When Cs2TlVSe4 (space group I-42m) (-1.5% [110] uniaxial strain) is calculated with MACE-MPA-0+D3(BJ) (machine-learned potential), the atomic volume is 34.0 Å³/atom.
We ran HSE on CaTaP2 (space group R-3m) and found that its mean density of states in a window of roughly ±0.2 eV centred on EF is 0.444 states/eV per atom and its Fermi velocity averaged over the Fermi surface is 5.190 10⁵ m/s.